Calculated properties

According to MACE-MPA-0 (machine-learned potential), BaPtZnIn [#160] has a Voigt–Reuss–Hill shear modulus of 20.23 GPa, a Young's modulus (Voigt–Reuss–Hill average) of 53.68 GPa, an elastic tensor component C11 of 90.45 GPa, an elastic tensor component C12 of 50.10 GPa, an elastic tensor component C13 of 32.60 GPa and an elastic tensor component C33 of 65.64 GPa.

At the PET-OMAD-S (machine-learned potential) level, IrSn4 [#125] shows a Voigt–Reuss–Hill shear modulus of 34.46 GPa, a Young's modulus (Voigt–Reuss–Hill average) of 90.19 GPa, an elastic tensor component C11 of 132.6 GPa, an elastic tensor component C12 of 55.31 GPa, an elastic tensor component C13 of 56.15 GPa and an elastic tensor component C33 of 109.6 GPa.

At the PET-MAD-S 1.6 (machine-learned potential) level, Tl2S2Te [#36] shows a Voigt–Reuss–Hill shear modulus of 7.24 GPa, a Young's modulus (Voigt–Reuss–Hill average) of 19.69 GPa, a ν_VRH of 0.359, an isotropic aggregate V_P of 2.205 km s⁻¹, a v_t (polycrystal) of 1.034 km s⁻¹ and a Debye temperature from elastic constants of 112.2 K.

At the SevenNet-l3i5 (machine-learned potential) level, Cr8N [P42/mnm] shows a Voigt–Reuss–Hill shear modulus of 61.38 GPa, a Young's modulus (Voigt–Reuss–Hill average) of 167.5 GPa, an elastic tensor component C11 of 276.3 GPa, an elastic tensor component C12 of 155.8 GPa, an elastic tensor component C13 of 176.0 GPa and an elastic tensor component C33 of 297.7 GPa.

According to PET-OMAD-S (machine-learned potential), HfZrAuAg [#99] has a Voigt–Reuss–Hill shear modulus of 56.57 GPa, a Young's modulus (Voigt–Reuss–Hill average) of 147.9 GPa, an elastic tensor component C11 of 169.7 GPa, an elastic tensor component C12 of 121.4 GPa, an elastic tensor component C13 of 97.56 GPa and an elastic tensor component C33 of 181.7 GPa.

According to SevenNet-l3i5 (machine-learned potential), Ni3B [Cmcm] has a Voigt–Reuss–Hill shear modulus of 75.37 GPa, a Young's modulus (Voigt–Reuss–Hill average) of 203.1 GPa, a ν_VRH of 0.347, an isotropic aggregate V_P of 6.225 km s⁻¹, a v_t (polycrystal) of 3.011 km s⁻¹ and a Debye temperature from elastic constants of 478.6 K.

At the PET-MAD-S 1.6 (machine-learned potential) level, Nb2TiMoC4 [#119] shows a Voigt–Reuss–Hill shear modulus of 150.2 GPa, a Young's modulus (Voigt–Reuss–Hill average) of 379.3 GPa, an elastic tensor component C11 of 580.2 GPa, an elastic tensor component C12 of 108.0 GPa, an elastic tensor component C13 of 108.0 GPa and an elastic tensor component C33 of 587.0 GPa.

According to MACE-MPA-0 (machine-learned potential), Zn5Se2Te3 [#44] has a Voigt–Reuss–Hill shear modulus of 21.97 GPa, a Young's modulus (Voigt–Reuss–Hill average) of 57.09 GPa, a ν_VRH of 0.299, an isotropic aggregate V_P of 3.809 km s⁻¹, a v_t (polycrystal) of 2.039 km s⁻¹ and a Debye temperature from elastic constants of 225.3 K.

At the PBEsol level, Ti4Au4Al3Tl [#215] shows a Voigt–Reuss–Hill shear modulus of 52.62 GPa, a Young's modulus (Voigt–Reuss–Hill average) of 138.6 GPa, a Γ-point frequency of the computational cell's topmost phonon branch of 321.1 cm^-1, a ΔE_mix vs. F-43m TiAuAl and F-43m TiAuTl of -0.926 meV per atom, a ν_VRH of 0.317 and an isotropic aggregate V_P of 4.615 km s⁻¹.

At the PET-OMat-S (machine-learned potential) level, CaIrNiP2 [#119] shows a Voigt–Reuss–Hill shear modulus of 44.11 GPa, a Young's modulus (Voigt–Reuss–Hill average) of 118.0 GPa, an elastic tensor component C11 of 200.9 GPa, an elastic tensor component C12 of 59.04 GPa, an elastic tensor component C13 of 92.74 GPa and an elastic tensor component C33 of 203.2 GPa.

At the MEAM (force field) level, Co2Al [Cmmm] (remark: doubtful: it relaxed to a cell whose proportions differ from the given one's by over 8%) shows a Voigt–Reuss–Hill shear modulus of 74.26 GPa, a Young's modulus (Voigt–Reuss–Hill average) of 196.3 GPa, a ν_VRH of 0.322, an isotropic aggregate V_P of 6.467 km s⁻¹, a v_t (polycrystal) of 3.317 km s⁻¹ and a Debye temperature from elastic constants of 484.8 K.

According to PET-OMat-S+D3(BJ) (machine-learned potential), Rb3RhH6 [Fm-3m] has a Voigt–Reuss–Hill shear modulus of 16.57 GPa, a Young's modulus (Voigt–Reuss–Hill average) of 41.06 GPa, an elastic tensor component C11 of 54.91 GPa, an elastic tensor component C12 of 11.88 GPa, an elastic tensor component C44 of 13.90 GPa and a ν_VRH of 0.239.

According to PBEsol, Cd3HgS3Te [#25] has a Voigt–Reuss–Hill shear modulus of 14.76 GPa, a Young's modulus (Voigt–Reuss–Hill average) of 40.64 GPa and a ν_VRH of 0.377.

At the EAM (force field) level, Fe2Pt4Ni3 [#12] shows a Voigt–Reuss–Hill shear modulus of 50.80 GPa, a Young's modulus (Voigt–Reuss–Hill average) of 140.7 GPa, a ν_VRH of 0.385, an isotropic aggregate V_P of 4.137 km s⁻¹, a v_t (polycrystal) of 1.790 km s⁻¹ and a Debye temperature from elastic constants of 259.9 K.

At the MEAM (force field) level, Cr8Co [I4/mmm] shows a Voigt–Reuss–Hill shear modulus of 103.8 GPa, a Young's modulus (Voigt–Reuss–Hill average) of 263.0 GPa, an elastic tensor component C11 of 294.6 GPa, an elastic tensor component C12 of 128.9 GPa, an elastic tensor component C13 of 124.7 GPa and an elastic tensor component C33 of 346.1 GPa.

At the MACE-MPA-0 (machine-learned potential) level, NiTeS2 [#166] shows a Voigt–Reuss–Hill shear modulus of 10.00 GPa, a Young's modulus (Voigt–Reuss–Hill average) of 28.53 GPa, an elastic tensor component C11 of 99.89 GPa, an elastic tensor component C12 of 70.16 GPa, an elastic tensor component C13 of 34.05 GPa and an elastic tensor component C33 of 107.9 GPa.

At the EAM (force field) level, Fe2Co2Pd [#139] shows a Voigt–Reuss–Hill shear modulus of 58.15 GPa, a Young's modulus (Voigt–Reuss–Hill average) of 157.6 GPa, an elastic tensor component C11 of 219.1 GPa, an elastic tensor component C12 of 169.6 GPa, an elastic tensor component C13 of 168.0 GPa and an elastic tensor component C33 of 193.2 GPa.

According to PBEsol, Pd4CuAl3 [P4/mmm] has a Voigt–Reuss–Hill shear modulus of 49.45 GPa, a Young's modulus (Voigt–Reuss–Hill average) of 135.5 GPa, an elastic tensor component C11 of 200.5 GPa, an elastic tensor component C12 of 160.4 GPa, an elastic tensor component C13 of 163.0 GPa and an elastic tensor component C33 of 195.4 GPa.

According to PET-OMat-S (machine-learned potential), Ti4AlSiC2 [P-6m2] has a Voigt–Reuss–Hill shear modulus of 113.0 GPa, a Young's modulus (Voigt–Reuss–Hill average) of 270.2 GPa, an elastic tensor component C11 of 289.4 GPa, an elastic tensor component C12 of 79.75 GPa, an elastic tensor component C13 of 67.47 GPa and an elastic tensor component C33 of 322.3 GPa.

At the GFN1-xTB (tight binding) level, Ga6NP3As2 [#6] shows a Voigt–Reuss–Hill shear modulus of 35.35 GPa, a Young's modulus (Voigt–Reuss–Hill average) of 90.07 GPa, a ν_VRH of 0.274, an empirically estimated Vickers hardness of 5.338 GPa, an isotropic aggregate V_P of 5.084 km s⁻¹ and a v_t (polycrystal) of 2.836 km s⁻¹.

According to PET-OMAD-S (machine-learned potential), CuPtSb [F-43m] has a Voigt–Reuss–Hill shear modulus of 4.92 GPa, a Young's modulus (Voigt–Reuss–Hill average) of 14.57 GPa, an elastic tensor component C11 of 125.9 GPa, an elastic tensor component C12 of 122.5 GPa, an elastic tensor component C44 of 9.70 GPa and a ν_VRH of 0.480.

At the PET-OMAD-S (machine-learned potential) level, Y2AuSi2 [P4/mbm] shows a Voigt–Reuss–Hill shear modulus of 63.45 GPa, a Young's modulus (Voigt–Reuss–Hill average) of 153.3 GPa, an elastic tensor component C11 of 140.3 GPa, an elastic tensor component C12 of 40.40 GPa, an elastic tensor component C13 of 67.27 GPa and an elastic tensor component C33 of 169.6 GPa.

According to MEAM (force field), MnFe2CoNi2 [P4mm] has a Voigt–Reuss–Hill shear modulus of 63.71 GPa, a Young's modulus (Voigt–Reuss–Hill average) of 171.1 GPa, an elastic tensor component C11 of 308.7 GPa, an elastic tensor component C12 of 86.92 GPa, an elastic tensor component C13 of 143.5 GPa and an elastic tensor component C33 of 262.0 GPa.

At the MACE-MPA-0 (machine-learned potential) level, MnSn4Te5 [#79] shows a Voigt–Reuss–Hill shear modulus of 18.53 GPa, a Young's modulus (Voigt–Reuss–Hill average) of 47.15 GPa, an elastic tensor component C11 of 88.75 GPa, an elastic tensor component C12 of 22.31 GPa, an elastic tensor component C13 of 10.08 GPa and an elastic tensor component C33 of 58.32 GPa.